Within HSE06 hybrid DFT, Cl on O's site in amorphous InGaZnO4 (at an O site originally bonded to Ga at 1.86 Å, Zn at 1.97 Å, In at 2.21 Å, Fermi level at the conduction band minimum, against ½Cl2 and ½O2) (remark: a learned potential made the glass; not checked against measurements; one site in one model; in a larger cell the conduction band may take its electrons; includes a lasting rearrangement of the glass) is found to have an energy required to form the defect in charge state -1 of 3.58 eV. Within RPBE//rev-vdW-DF2, Ru(CH2CHCCH2)(PhEt) adsorbed on Ru(10-15) (PhEt: ethylbenzene) (remark: the same calculation in rev-vdW-DF2 missed its lab check; some starts fell apart, so it may be short-lived) is found to have an energy of formation from Ru(s), CH4(g) and H2(g) of 12.37 eV. Within r2SCAN+rVV10//rev-vdW-DF2, MoCl adsorbed on Mo(110) precovered with 5.3 C per nm² (1.12 nm² cell) (remark: the same calculation in rev-vdW-DF2 missed its lab check on clean surfaces; the surface itself rearranges; the layer rearranges into a higher form than its reference, and a lower one may exist; the layer has a lower arrangement that the search missed) is found to have an energy of formation from Mo(s), HCl(g) and H2(g) of -1.91 eV and a shift in adsorption energy vs. the clean surface (positive if weaker) of -1.10 eV.